| Formula | System | Functional | Nearest-neighbour distance from the molecule's H to surface O [Å] | Bader charge of the adsorbate [e] |
|---|---|---|---|---|
| low-cristobalite SiO2(101) carrying 4.9 surface-bound OCH3 species per nm² | aniline adsorbed, 1.63 nm² cell | r²SCAN+rVV10 | 1.98 | 0.00 |